Computed values

Within GGA-PBEsol, ZnHfN2 in I41/amd is found to have a transverse acoustic velocity vT in polycrystalline form of 3.122 km s⁻¹ and a Debye temperature (elastic) of 462.9 K.
LuTaN2O in Pmc21 was studied in GGA-PBEsol, where its transverse acoustic velocity vT in polycrystalline form equals 2.951 km s⁻¹ and its Debye temperature (elastic) equals 424.2 K.
Within GGA-PBEsol, orthorhombic Hg₃CdSSeTe₂ in Amm2, no. 38 is found to have a transverse acoustic velocity vT in polycrystalline form of 1.336 km s⁻¹ and a Debye temperature (elastic) of 143.5 K.
monoclinic HgCd₃MgSeTe₄ in Cm, no. 8 was studied in PET-OMAD-S (machine-learned potential), where its transverse acoustic velocity vT in polycrystalline form equals 1.472 km s⁻¹ and its Debye temperature (elastic) equals 153.9 K.
Within PET-OMat-S (machine-learned potential), orthorhombic ordered In₀.₈Al₀.₂P in Imm2, no. 44 is found to have a transverse acoustic velocity vT in polycrystalline form of 2.836 km s⁻¹ and a Debye temperature (elastic) of 320.7 K.
monoclinic Ag₂Pd₃Ni₅ in C2, no. 5 was studied in SevenNet-l3i5 (machine-learned potential), where its transverse acoustic velocity vT in polycrystalline form equals 2.344 km s⁻¹ and its Debye temperature (elastic) equals 328.1 K.
Within r²SCAN, rhombohedral La₂O₃ in R-3c, no. 167 is found to have a transverse acoustic velocity vT in polycrystalline form of 2.608 km s⁻¹ and a Debye temperature (elastic) of 334.8 K. In experiments on La2O3 (P-3m1), the Debye temperature is 433 K.
orthorhombic VNbN₂ in Pmm2, no. 25 (1 + 1 superlattice) was studied in GGA-PBEsol, where its transverse acoustic velocity vT in polycrystalline form equals 5.692 km s⁻¹ and its Debye temperature (elastic) equals 883.0 K.
tetragonal GaInTe₅ in I-4, no. 82 was studied in PET-OMAD-S (machine-learned potential), where its transverse acoustic velocity vT in polycrystalline form equals 1.715 km s⁻¹ and its Debye temperature (elastic) equals 178.2 K.
Bi3SbNb4O16 in P1 was studied in GGA-PBEsol (remark: doubtful: the cell isn't fully relaxed), where its transverse acoustic velocity vT in polycrystalline form equals 2.599 km s⁻¹ and its Debye temperature (elastic) equals 361.4 K.
Within MACE-MPA-0 (machine-learned potential), CoNi2Cu3Sn6 in R-3 is found to have a transverse acoustic velocity vT in polycrystalline form of 2.104 km s⁻¹ and a Debye temperature (elastic) of 266.4 K.
orthorhombic Fe₃Ru₃ZrHf₂Si₃ in Imm2, no. 44 was studied in GGA-PBEsol, where its transverse acoustic velocity vT in polycrystalline form equals 3.252 km s⁻¹ and its Debye temperature (elastic) equals 453.8 K.
monoclinic Sc₂Zr₄C₃ in C2/m, no. 12 was studied in PET-OMat-S (machine-learned potential), where its transverse acoustic velocity vT in polycrystalline form equals 3.004 km s⁻¹ and its Debye temperature (elastic) equals 385.8 K.
Within GGA-PBEsol, cubic Mg₃BaSe₄ in Pm-3m, no. 221 is found to have a transverse acoustic velocity vT in polycrystalline form of 2.678 km s⁻¹ and a Debye temperature (elastic) of 301.9 K.
La2YCu3O6 in C2/m was studied in GGA-PBEsol, where its transverse acoustic velocity vT in polycrystalline form equals 2.327 km s⁻¹ and its Debye temperature (elastic) equals 305.6 K.
Within GGA-PBEsol, Ga2BP3 in P3m1 is found to have a transverse acoustic velocity vT in polycrystalline form of 4.072 km s⁻¹ and a Debye temperature (elastic) of 521.1 K.
monoclinic GaTlSrP₂ in C2/m, no. 12 was studied in PET-MAD-S 1.6 (machine-learned potential), where its transverse acoustic velocity vT in polycrystalline form equals 2.562 km s⁻¹ and its Debye temperature (elastic) equals 287.9 K.
AuCuInGaTe2Se2 in P1 was studied in GGA-PBEsol, where its transverse acoustic velocity vT in polycrystalline form equals 1.760 km s⁻¹ and its Debye temperature (elastic) equals 196.9 K.
rhombohedral PdHf₂Te₆ in R-3, no. 148 was studied in GGA-PBEsol, where its transverse acoustic velocity vT in polycrystalline form equals 1.119 km s⁻¹ and its Debye temperature (elastic) equals 122.3 K.
CaPbCl2I2 in P-1 was studied in rVV10, where its transverse acoustic velocity vT in polycrystalline form equals 1.008 km s⁻¹ and its Debye temperature (elastic) equals 102.6 K.
Within GGA-PBEsol, orthorhombic NiAsSe in Pmn2₁, no. 31 is found to have a transverse acoustic velocity vT in polycrystalline form of 2.735 km s⁻¹ and a Debye temperature (elastic) of 356.6 K.
Within HISS, orthorhombic Rh₂W in Immm, no. 71 is found to have a transverse acoustic velocity vT in polycrystalline form of 3.137 km s⁻¹ and a Debye temperature (elastic) of 432.6 K.
Within PET-MAD-S 1.6 (machine-learned potential), tetragonal Zn₂SiGeSb₄ in I-4, no. 82 is found to have a transverse acoustic velocity vT in polycrystalline form of 2.315 km s⁻¹ and a Debye temperature (elastic) of 252.7 K.
Within PET-OMat-S (machine-learned potential), monoclinic Cd₆Te₅Se in Cm, no. 8 is found to have a transverse acoustic velocity vT in polycrystalline form of 1.572 km s⁻¹ and a Debye temperature (elastic) of 160.2 K.
triclinic Zn₂SiGePAs₃ in P1, no. 1 was studied in MACE-MPA-0+D3(BJ) (machine-learned potential), where its transverse acoustic velocity vT in polycrystalline form equals 2.589 km s⁻¹ and its Debye temperature (elastic) equals 311.7 K.
monoclinic ZnHg₂CdTe₂S₂ in Cm, no. 8 was studied in MACE-MPA-0 (machine-learned potential), where its transverse acoustic velocity vT in polycrystalline form equals 1.527 km s⁻¹ and its Debye temperature (elastic) equals 164.5 K.
Within GGA-PBEsol, Ga2S2Te in Cc is found to have a transverse acoustic velocity vT in polycrystalline form of 2.019 km s⁻¹ and a Debye temperature (elastic) of 227.4 K.
triclinic AuIn₂ScO₆ in P-1, no. 2 was studied in GGA-PBEsol, where its transverse acoustic velocity vT in polycrystalline form equals 2.750 km s⁻¹ and its Debye temperature (elastic) equals 401.0 K.
monoclinic Sc₃SbGa₄O₁₂ in P2, no. 3 was studied in GGA-PBEsol, where its transverse acoustic velocity vT in polycrystalline form equals 3.266 km s⁻¹ and its Debye temperature (elastic) equals 475.0 K.
MgCd3Se4 in P-43m was studied in r²SCAN, where its transverse acoustic velocity vT in polycrystalline form equals 1.780 km s⁻¹ and its Debye temperature (elastic) equals 196.1 K.
CrCo2Ni2 in C2/m was studied in PET-OMat-S (machine-learned potential), where its transverse acoustic velocity vT in polycrystalline form equals 3.482 km s⁻¹ and its Debye temperature (elastic) equals 520.2 K.
Within PET-OMAD-S (machine-learned potential), tetragonal Ga₈AuCuAg₂ in I4/mmm, no. 139 is found to have a transverse acoustic velocity vT in polycrystalline form of 1.296 km s⁻¹ and a Debye temperature (elastic) of 167.0 K.